r2SCAN+SOC predicts that conduction-band electrons in SrLa₄ON₄ (space group I4/m, no. 87) (remark: The undoped crystal's own electrons and holes change the coefficient by 10 μV/K or more up to 10¹⁸ per cm³ at 600 K and up to 10¹⁹ at 900 K, and the second set's often at heavier doping and lower temperature too. Those values hang on the gap, and on giving electrons and holes the same relaxation time. r2SCAN usually makes a gap too narrow. HSE06 gives these bands a gap of 1.31 eV) has a Seebeck coefficient at 600 K and a carrier concentration of 1e+18 cm⁻³ of -593 μV/K, a Seebeck coefficient at 600 K and a carrier concentration of 1e+19 cm⁻³ of -407 μV/K, a Seebeck coefficient at 600 K and a carrier concentration of 1e+20 cm⁻³ of -218 μV/K and a Seebeck coefficient at 600 K and a carrier concentration of 1e+21 cm⁻³ of -66 μV/K.